Calculated properties

[MACE-MPA-0 (machine-learned potential)] AlGaN2 (P4/mmm): energy of mixing from AlN and GaN in the Fm-3m structure = 55.25 meV/atom
[DFT (r2SCAN)] Al3GaN4 (Pm-3m): energy of mixing from AlN and GaN in the Fm-3m structure = 33.62 meV/atom
[hybrid DFT (HSE06)] AlGa3N4 (Pm-3m) (remark: doubtful: it includes the strain energy of another functional's geometry): energy of mixing from AlN and GaN in the Fm-3m structure = 26.68 meV/atom